When the bond-breaking step MoF₂* → MoF* + F* on carbon-precovered molybdenum (110), 10.7 C nm⁻² (1.12 nm² cell) is calculated with rev-vdW-DF2 (remark: this method missed its lab check on clean surfaces' barriers; the layer has a lower arrangement that the search missed; the surface itself rearranges; the layer rearranges into a higher form than its reference, and a lower one may exist; may include a further rebuilding of the surface; the saddle is mainly another motion than the bond's breaking), the change in apparent activation energy relative to the clean surface, both measured from the gas phase is -2.64 eV.

We ran optB88-vdW//rev-vdW-DF2 on bond cleavage in NH₃* to yield NH₂* and H* on Ru(0001) with an acetylacetonate adlayer of 1.9 ligands nm⁻² (1.59 nm² cell, acac: acetylacetonate) (remark: the same calculation in rev-vdW-DF2 missed its lab check on clean surfaces' barriers; the barrier may be too high, as the path starts above the reactants' lowest state; the clean surface's cell may differ in width) and found that its change in apparent activation energy relative to the clean surface, both measured from the gas phase is 0.08 eV.